| formula | space group | case | method | remark | result |
|---|---|---|---|---|---|
| BaAg<sub>2</sub> | #191 | - | r2SCAN meta-GGA | doubtful | average nearest-neighbor distance 3.053 Å |
| GaAl2N2Sb | P21 | on the lattice of GaAl2N2As | r2SCAN meta-GGA | - | average nearest-neighbor distance 1.999 Å; mean bond length between the Sb site and its 4 nearest neighbours 2.594 Å |